formula & symmetry & system & functional & remark & result \\
\hline
Ag7Pb & Fm-3m & - & r²SCAN+rVV10 & doubtful: the k-mesh, or the interpolation on it, may be too coarse & density of states N(E) averaged over approximately E_F ± 0.2 eV 0.265 states/eV per atom \\
tetragonal Ti2AlAuO6 & P4/mmm & at 9 GPa & r2SCAN & doubtful: the average over energy may be far from the value at the Fermi level itself, and can even change the other way & density of states N(E) averaged over approximately E_F ± 0.2 eV 0.168 states/eV per atom \\
cubic CdCu7 & Fm-3m & at 5 GPa & optB88-vdW & - & density of states N(E) averaged over approximately E_F ± 0.2 eV 0.308 states/eV per atom \\
cubic Cu4CoNb & F-43m & on the lattice of NbIrCu4 & BLYP & - & density of states N(E) averaged over approximately E_F ± 0.2 eV 0.480 states/eV per atom; spin polarization near the Fermi level 4.23 %; largest local spin magnetic moment μ_spin 0.933 μ_B \\
tetragonal AuPd2V & P4/mmm & - & HSE06 & - & density of states N(E) averaged over approximately E_F ± 0.2 eV 0.696 states/eV per atom; average Fermi velocity 4.670 10⁵ m/s \\
orthorhombic Pt2Co3Fe3 & Fmmm & - & PBEsol & - & density of states N(E) averaged over approximately E_F ± 0.2 eV 1.004 states/eV per atom; spin polarization near the Fermi level -44.07 %; largest local spin magnetic moment μ_spin 2.711 μ_B \\
AlHfTi2N4 & P2/m & on the lattice of ScHfTi2N4 & optPBE-vdW & - & density of states N(E) averaged over approximately E_F ± 0.2 eV 0.440 states/eV per atom \\
hexagonal Pb3Ni2IrLa3 & P-62m & - & HSE06 & - & density of states N(E) averaged over approximately E_F ± 0.2 eV 0.313 states/eV per atom \\
C11b Cr2Al & I4/mmm & -2% uniaxial strain along [100] & r2SCAN & - & density of states N(E) averaged over approximately E_F ± 0.2 eV 0.776 states/eV per atom; average Fermi velocity 3.043 10⁵ m/s; ΔE vs. the undeformed cell 5.106 meV per atom; tension-positive uniaxial stress -6.733 GPa \\
tetragonal CuMgSTe & P4/mmm & - & r2SCAN & - & density of states N(E) averaged over approximately E_F ± 0.2 eV 0.413 states/eV per atom; average Fermi velocity 4.854 10⁵ m/s \\
orthorhombic CoRh2W & Ama2 & - & r2SCAN & - & density of states N(E) averaged over approximately E_F ± 0.2 eV 0.517 states/eV per atom; spin polarization near the Fermi level -12.60 %; largest local spin magnetic moment μ_spin 1.400 μ_B \\
tetragonal rutile vanadium(IV) oxide & - & +1.5% shear strain between [001] and [100] & PBEsol & - & density of states N(E) averaged over approximately E_F ± 0.2 eV 0.508 states/eV per atom; spin polarization near the Fermi level 82.53 %; largest local spin magnetic moment μ_spin 1.015 μ_B; ΔE vs. the undeformed cell 0.910 meV per atom; shear stress 2.010 GPa \\